Calculated properties

At the r2SCAN level, the Mo-H pair (Mo on Ru's site and interstitial H) in hexagonal Ru (space group P63/mmc, #194) (cell with 96 lattice sites, defect–defect distance 3.57 Å, 2 bridging host atoms, H 6-fold coordinated to Ru) shows a minimum H-Ru distance of 1.93 Å.